TiMoFe<sub>4</sub> [F-43m] / r2SCAN / bulk modulus B<sub>0</sub> 163 GPa
Cu<sub>8</sub>GeSi<sub>3</sub>O<sub>16</sub> [P-4m2] / r²SCAN+U / bulk modulus B<sub>0</sub> 117 GPa
kesterite Ag<sub>2</sub>ZnSiS<sub>4</sub> / r²SCAN+rVV10 / bulk modulus B<sub>0</sub> 71 GPa
Ba3B19O7 [C2] / r2SCAN / bulk modulus B<sub>0</sub> 151 GPa